Simulation summary

- 3C-carborundum (No. 216), Mn on the Si site (MnSi), 3C polytype, charge 0, spin 3/2, about Cs symmetry, nucleus: Si with 4 C at 1.85 to 1.89 Å, 3.13 Å from the atom with the most spin: HSE06 site spin magnetisation (Voronoi-cell integration) 0.023 electrons, l = 0 projected spin population in the atom's PAW sphere 0.004 electrons, p contribution to the site's PAW-sphere spin magnetisation 0.008 electrons, d-projected spin magnetization within the atom's PAW sphere 0.003 electrons
- ferroelectric orthorhombic hafnium dioxide, Ti-vacancy pair (TiHf–VO), charge -2, spin 1, on the O site with 4 Hf at a mean 2.18 Å, about C1 symmetry, nucleus: Hf with 6 O at 2.03 to 2.23 Å, 3.72 Å from the atom with the most spin: DD-PBE0 on HSE06 geometries (remark: the electron may be partly the host's own) site spin magnetisation (Voronoi-cell integration) 0.021 electrons